V_O near the amorphous-Al2O3/ZnO(11-20) interface, 5.3 Å into the amorphous Al2O3 from interface 1, at a site bonded to 3 Al; TASK (remark: one site in one model; shallow levels aren't counted; includes a wider rearrangement of the stack; a lower structure may be missing); stable charge from the valence band maximum to the conduction band minimum of ZnO 2 e